DFT results

With r²SCAN, we obtain for the perfect screw dislocation in cubic AlP (space group F-43m, no. 216) (Burgers vector 1/2⟨110⟩, line along ⟨110⟩, core structure: shuffle set, in the middle of a six-membered ring, dipole array with cores 19 Å apart) (remark: not checked against measurements) an E_core (rc = b) of 0.486 eV/Å, an E/L (core + elastic) of 0.878 eV/Å, a Kb²/4π of 0.360 eV/Å and an excess volume per unit length, ΔV/L of 0.2 Å³/Å. With GGA-PBEsol, we obtain for the Lomer edge dislocation in Al (space group Fm-3m) (Burgers vector 1/2⟨110⟩, line along ⟨110⟩, glide plane (001), core structure: spread on (001), dipole array with cores 42 Å apart) (remark: not checked against measurements; the shear moduli aren't converged) an E_core (rc = b) of 0.307 eV/Å, a core energy above that of the lowest structure in PBEsol of 0.036 eV/Å and a Kb²/4π of 0.199 eV/Å. Calculations on the perfect basal screw dislocation in hexagonal GaN (space group P63mc, no. 186) (Burgers vector 1/3⟨11-20⟩, line along ⟨11-20⟩, core structure: glide set, reconstructed with a double period, dipole array with cores 16 Å apart) with r²SCAN (remark: not checked against measurements) yield an E_core (rc = b) of 1.026 eV/Å, an E/L (core + elastic) of 1.584 eV/Å, a Kb²/4π of 0.536 eV/Å and an excess volume per unit length, ΔV/L of 1.5 Å³/Å. Calculations on the 90° Shockley partial in AlSb (space group F-43m) (Burgers vector 1/6⟨112⟩, line along ⟨110⟩, glide plane (111), core structure: glide set, with the double-period reconstruction, dipole array with cores 21 Å apart) with r²SCAN (remark: not checked against measurements) yield a dislocation core energy per unit length (core radius rc = b), average of the Al and Sb cores of 0.158 eV/Å, an average line energy of the Al- and Sb-terminated dislocation cores, sum of core, elastic strain and fault terms of 0.461 eV/Å, a Kb²/4π of 0.138 eV/Å and a mean dislocation formation volume per unit length for the Al and Sb cores of 0.1 Å³/Å. Calculations on the Frank partial of vacancy type in cubic BP (space group F-43m, no. 216) (Burgers vector 1/3⟨111⟩, line along ⟨110⟩, fault plane (111), core structure: 5/7 ring, with every atom fourfold, dipole array with cores 13 Å apart) with r²SCAN (remark: not checked against measurements; the cell has little or no gap, so it may not be converged) yield a dislocation core energy per unit length (core radius rc = b), average of the B and P cores of 1.750 eV/Å and an average line energy of the B- and P-terminated dislocation cores, sum of core, elastic strain and fault terms of 2.281 eV/Å.